Simulation summary

pyrochlore Lu2Pt2O7 by r2SCAN => mean atomic volume 12 Å3/atom
Pb2Cd2SnSe5 [P-1, No. 2], at 4 GPa by SG4 (remark: doubtful: the gap is so narrow that the bands may be inverted) => average electron effective mass 0.30 m0
Co2Pt3 [C2/m, No. 12], on the lattice of Co2Ni3 by PBEsol => net magnetization 0.6 Bohr magnetons per atom
TiCu2Al [P63/mmc] by HSE06 (remark: doubtful: it includes the strain energy of another functional's geometry) => E_f -0.2 eV/atom
FeZnPb2O6 [R3, No. 146], on the lattice of FeZnSn2O6 by PBEsol+DMFT => maximum long-time d-shell magnetic moment in the paramagnetic phase 3.666 μ_B, instantaneous d-shell moment (maximum over sites) 3.842 μ_B
WRu4 [I4/m, No. 87] by r2SCAN-L => average DOS within approximately ±0.2 eV of the Fermi level 1.025 states/eV per atom
NpGa3 [P4/mmm, No. 123] by PBEsol (remark: not the ground state) => theoretical density 10.05 g/cm^3, mean nearest-neighbor separation 2.957 angstrom, a 4.182 angstrom, c-axis lattice parameter 4.218 angstrom, mean distance d_avg of the 12 nearest atoms from the Ga site 2.965 angstrom
BaCu2O2 [I41/amd, No. 141], +2% uniaxial strain along [001] by rigid-ion Morse (force field) (remark: doubtful: it relaxed to a cell whose proportions differ from the given one's by over 8%) => elastic strain energy 2.189 meV atom⁻¹, uniaxial stress (tension positive) 2.139 GPa